DD-RSH-CAM predicts that B on As's site in InAl3As4 (space group P-43m) (an ordered alloy) has a nearest-neighbour B–Al distance, charge state 0 of 2.16 Å, a displacement of B from the lattice site in charge state 0 of 0.24 Å, a nearest-neighbour B–Al distance, charge state -1 of 2.13 Å, a displacement of B from the lattice site in charge state -1 of 0.10 Å, a nearest-neighbour B–Al distance, charge state -2 of 2.09 Å and a displacement of B from the lattice site in charge state -2 of 0.03 Å.